When Ti at the Y position in bixbyite O<sub>3</sub>Y<sub>2</sub> (charge 0, spin 1/2, on the Y site with 6 O at a mean 2.28 Å, about S6 symmetry, nucleus: Ti with 6 O at 2.14 to 2.16 Å, part of the defect and with the most spin) is calculated with DD-PBE0 on HSE06 geometries (remark: transition-metal guests' couplings missed their lab check; much of the isotropic part may be the PAW potential's error; the orbital term is left out, and may be large), the isotropic part of the ⁴⁷Ti hyperfine tensor is 34.6 MHz.

We ran PBEsol on HSE06 geometries on a complex of Ga at the Mg position and Ti at the Mg position in periclase (MgO) (charge -1, spin 1, about C2v symmetry, nucleus: Ti with 6 O at 2.16 to 2.28 Å, part of the defect and with the most spin) (remark: transition-metal guests' couplings missed their lab check; much of the isotropic part may be the PAW potential's error; the orbital term is left out, and may be large) and found that its isotropic part of the ⁴⁷Ti hyperfine tensor is 28.1 MHz.

When a complex of Al at the Ti position and F at the O position in anatase O<sub>2</sub>Ti (#141) (charge +1, spin 1/2, about C1 symmetry, nucleus: Ti with 6 O at 1.84 to 2.07 Å, 2.07 Å from the atom with the most spin) is calculated with DFT-HSE06 (remark: a lower, rearranged state exists), the isotropic part of the ⁴⁷Ti hyperfine tensor is 3.32 MHz, the ⁴⁷Ti anisotropic hyperfine coupling b (A∥ = a + 2b) is -0.21 MHz, the ⁴⁷Ti quadrupolar coupling constant is 19.0 MHz, the asymmetry of the EFG tensor is 0.13, the net unpaired spin inside the atomic Voronoi polyhedron is -0.024 electrons and the s contribution to the site's PAW-sphere spin magnetisation is -0.001 electrons.

We ran DD-PBE0 on HSE06 geometries on a complex of Ca at the Hf position and Ti at the Hf position in baddeleyite-type HfO<sub>2</sub> (charge -1, spin 1/2, about C1 symmetry, nucleus: Ti with 6 O at 1.84 to 2.16 Å, part of the defect, 2.78 Å from the atom with the most spin) (remark: transition-metal guests' couplings missed their lab check; this charge is never the stable one) and found that its isotropic part of the ⁴⁷Ti hyperfine tensor is 2.06 MHz and its ⁴⁷Ti anisotropic hyperfine coupling b (A∥ = a + 2b) is 0.10 MHz.